Computed values

Within PBEsol, Br on O's site in MgO [Fm-3m] (charge +1) is found to have a distance from Br to Mg (the 6 nearest Mg) of 2.33 Å and a stretching force constant between Br and Mg (the 6 nearest Mg) of 8.3 eV/Å².